Calculated properties

* titanium disilicide (Fddd, no. 70), C54 cell with b < a < c, fully relaxed shear deformation in the (011)[0-11] slip system: RPBE (remark: not checked against measurements) engineering shear strain at the peak stress 24.5 %
* a-In-Zn-O (cation ratio In:Zn = 2:1), O atom (bonded to 3 In; 3.36 Å from the defect) at interstitial H (charge -1; as H on metal; nearest metals Zn at 1.6 Å, In at 2.1 Å, In at 3.1 Å, In at 3.6 Å and Zn at 3.6 Å): LAK on r²SCAN geometries (remark: such values missed their lab check; a learned potential made the glass; usually not the lowest form at this charge) quadrupole coupling C_Q of ¹⁷O 4.68 MHz
* BH3 adsorbed on Si(100)-(2×1), with one Cl on each dimer atom, coverage 0.85 per nm², intact: r²SCAN+rVV10 (remark: not checked against measurements; at best metastable, as a reacted form is lower in r2SCAN+rVV10) adsorption energy (against half a free B2H6 molecule) 0.74 eV
* gaseous InF2(NH2), name: amidodifluoroindium: ωB97X-D3(BJ) zero-point energy 0.782 eV, lowest harmonic wavenumber 104 cm-1, highest harmonic wavenumber 3681 cm-1
* the gas-phase reaction WCl3 → WCl2 + Cl: ωB97M(2)//PBE0-D3(BJ) (remark: a ground state's spin is unsure) reaction enthalpy at 298 K 429.1 kJ/mol
* Mo(HF)NF2* dissociation to MoNF2* + HF* on β-Mo2N(001) (Mo/N termination): rev-vdW-DF2 Mo-F distance in the transition state (breaking bond) 3.55 Å, magnitude of the transition state's imaginary frequency (rigid slab) 36 cm-1, net Bader charge on the adsorbate in the transition state -1.10 e, zero-point correction to the forward barrier 0.05 eV
* silicon nitride wet-etch step in which water, aided by H3PO4, cleaves the Si-N bond of the model cluster Si(NH2)(OH)2-NH2 in aqueous solution, microsolvated by 3 extra waters, 1 mol/L etchant, associative route: LC-ωPBE-D3(BJ)/SMD//B3LYP-D4 (remark: this method missed its lab check) Gibbs energy of the reactant complex relative to the separated reactants (25 °C) -15.2 kJ/mol, Gibbs energy of the first transition state relative to the separated reactants (Si-O forms, 25 °C) 1.3 kJ/mol, Gibbs energy of the first intermediate relative to the separated reactants (adduct, 25 °C) -14.5 kJ/mol, Gibbs energy of the second transition state relative to the separated reactants (H transfer, 25 °C) -11.9 kJ/mol, Gibbs energy of the second intermediate relative to the separated reactants (adduct, 25 °C) -18.5 kJ/mol, Gibbs energy of the third transition state relative to the separated reactants (2 H transfers, 25 °C) -11.5 kJ/mol
* wurtzite GaN co-doped with Ca (8.33% of cation sites) and Zr (8.33% of cation sites), σ = 0, single SQS configuration, Ga40Ca4Zr4N48: r²SCAN+rVV10 (remark: the same calculation in HSE06 missed its lab check) calculated band gap (counting any defect levels) 2.07 eV
* SnMe(NMe2)3 adsorbed on α-cristobalite SiO2(101) with 4.9 single silanols per nm², non-dissociative adsorption, θ = 0.61 nm⁻²: r²SCAN+rVV10 deformation energy of the surface 0.46 eV, deformation energy of the adsorbate 0.24 eV, interaction energy of the deformed adsorbate and surface -2.13 eV, nonlocal dispersion term of the adsorption energy -0.52 eV
* amorphous Si2N2O with 1.7 NH2, 3.4 OH and 3.4 NH per nm², reaction O-H* + PH2(tBu) → O-PH(tBu)* + H2 (PH2(tBu) = (tert-butyl)phosphine), 1.18 nm² cell: r²SCAN+rVV10 (remark: this method missed its lab check on barriers; its edge-sharing tetrahedra may be unusually reactive; one patch of a glass that a learned potential made; the slab has a lower form) activation barrier (from the adsorbed state) 2.53 eV, transition-state energy (relative to the separated reactants) 1.99 eV
* elemental ruthenium, r2SCAN-relaxed structure: LAK ballistic conductance per area (across the (0001) plane) 1.69 ×10¹⁵ S/m², ballistic conductance per area (across the (10-10) plane) 1.42 ×10¹⁵ S/m², ballistic conductance per area (across the (11-20) plane) 1.48 ×10¹⁵ S/m², ballistic conductance per area (across the (10-11) plane) 1.63 ×10¹⁵ S/m²
* gas-phase reaction SiH2Br2 + HF → SiHFBr2 + H2: PBE0-D3(BJ) reaction enthalpy at 298 K -114.8 kJ/mol, reaction entropy at 298 K and 1 bar -18 J/(mol K)
* β-trisilicon tetranitride, substitutional Cr impurity at the Si site (Cr_Si), lowest-energy structure taken separately for each charge: DD-r²SCAN (remark: not checked against measurements) relaxation volume (charge -1, Fermi level at the valence band top) 7.6 Å³, relaxation volume (charge -1, Fermi level at the conduction band bottom) 5.4 Å³
* substitutional nitrogen impurity (N_O) in amorphous In-Ga-Zn-O of composition In:Ga:Zn = 1:2:1, O site originally coordinated by two Ga at 1.82 and 1.87 Å and one In at 2.08 Å: HISS (remark: a learned potential made the glass; not checked against measurements, and a related check on crystals missed; a single hole may be bound too weakly; one site in one model) transition level below conduction band (+1/0) 2.40 eV, transition level below conduction band (0/-1) 0.83 eV, transition level above valence band (+1/0) 1.28 eV, transition level above valence band (0/-1) 2.86 eV
* Au5 Ba1 (P6/mmm, no. 191), r2SCAN-relaxed structure: LAK product ρλ of resistivity and mean free path (constant mean free path, along a) 19.8 ×10⁻¹⁶ Ω m², product ρλ of resistivity and mean free path (constant mean free path, along c) 8.62 ×10⁻¹⁶ Ω m², product ρλ of resistivity and mean free path (constant mean free path, from the conductivity's mean over directions) 13.8 ×10⁻¹⁶ Ω m²
* aqueous conversion of [Mg(HO2)(H2O)5]⁺ (octahedral, singlet, ligand bound by 1 O, protonated at O) to [Mg(HO2)(H2O)4]⁺ (trigonal bipyramidal, singlet, ligand bound by 1 O, protonated at O), balanced by liquid water; ligand, in any protonation state: peroxide: ωB97M-V/SMD//B3LYP-D4 with no outer waters (remark: not checked against measurements) standard Gibbs energy change at 25 °C 7.9 kJ/mol
* gas-phase reaction Al(Me-amd)(C2H5)2 → AlH(Me-amd)(C2H5) + C2H4, Me-amd: N,N'-dimethylacetamidinate: transition-state theory on r²SCAN-D4//PBE0-D3(BJ) with Lindemann falloff (remark: the same calculation in ωB97M-V missed its lab check on main-group rates) log10 of the rate constant in s⁻¹ (300 °C, in 100 Pa of N2) -4.4
* O interstitial in 1:1:4 (In:Ga:Zn) amorphous In-Ga-Zn oxide, peroxide dumbbell when relaxed at charge 0, O–Zn 2.00 Å and O–In 2.23 Å at one end, O–Zn 1.97/1.98 Å at the other: HSE06 hybrid DFT (remark: a learned potential made the glass; not checked against measurements, and a related check on crystals missed; one site in one model; includes a lasting rearrangement of the glass) transition level above valence band (0/-2) 1.39 eV
* the reaction SiI2N(C(CH3)(NCH3))(CH3)* → Me-amd* + SiI2* on Ni-terminated δ-Ni2Si(100) (axes b < a < c), Me-amd: N,N'-dimethylacetamidinate: r²SCAN+rVV10//rev-vdW-DF2 (remark: not checked against measurements; a bond is so stretched that an adsorbate may be little more than its pieces) reaction energy (each species adsorbed separately) -0.44 eV
* a shorted capacitor of polar (Pca21) Hf0.5Zr0.5O2 (001) between W(110) electrodes, 8 cation planes thick, ordered alloy, bcc W strained to fit the film, abrupt single-domain model, polarization counted from cubic fluorite, with 1 O added for each outermost cation at its top interface: LDA on r²SCAN+rVV10 geometries (remark: not checked against measurements) difference between the polarities in the two interfaces' mean electron barrier (polarized up minus down) -0.48 eV, energy difference between the polarities (polarized up minus down) -0.10 J/m²
* zirconium digermanide (Cmcm, no. 63), crystal structure from r2SCAN, cell edges c, a, b in order of increasing length: HSE06 + Boltzmann transport with a constant relaxation time (remark: the same calculation in r2SCAN missed its lab check on Hall coefficients for a constant mean free path; so anisotropic that a polycrystal's value can lie far from the mean) ordinary weak-field Hall coefficient at 295 K (negative if electron-like) (field along a) -29.2 ×10⁻¹⁰ m³/C, ordinary weak-field Hall coefficient at 295 K (negative if electron-like) (field along b) -2.84 ×10⁻¹⁰ m³/C, ordinary weak-field Hall coefficient at 295 K (negative if electron-like) (field along c) -33.7 ×10⁻¹⁰ m³/C, ordinary weak-field Hall coefficient at 295 K (negative if electron-like) (averaged over directions) -21.9 ×10⁻¹⁰ m³/C
* gaseous InH3(AsH3), name: (arsine)trihydridoindium: PBE0-D3(BJ)//ωB97X-D3(BJ) (remark: not checked against measurements) vertical ionization energy 9.63 eV, adiabatic ionization energy (the cation is in loosely held pieces) 7.33 eV, adiabatic electron affinity 0.42 eV, anion vertical detachment energy 1.36 eV
* gas-phase oxidative-addition reaction [Ir(acac)(CO)2] + SiH2Cl2 → [Ir(SiH2Cl)(acac)Cl(CO)2], acac: acetylacetonate: ωB97X-D3(BJ) Si-Cl distance (broken bond, in the product) 3.05 Å, Si-Cl Mayer bond order (broken bond, in the product) 0.11, Ir-Si distance (new bond in the product) 2.35 Å, Ir-Si Mayer bond order (new bond in the product) 0.86, Ir-Cl distance (new bond in the product) 2.34 Å, Ir-Cl Mayer bond order (new bond in the product) 0.74
* Ir1 Y3 (Pnma, no. 62), crystal structure from r2SCAN, cell edges c, a, b in order of increasing length: r²SCAN + SOC ballistic conductance per area (across the (001) plane) 0.111 ×10¹⁵ S/m², ballistic conductance per area (across the (100) plane) 0.103 ×10¹⁵ S/m², ballistic conductance per area (across the (010) plane) 0.103 ×10¹⁵ S/m², ballistic conductance per area (across the (110) plane) 0.103 ×10¹⁵ S/m², ballistic conductance per area (across the (101) plane) 0.108 ×10¹⁵ S/m², ballistic conductance per area (across the (011) plane) 0.112 ×10¹⁵ S/m²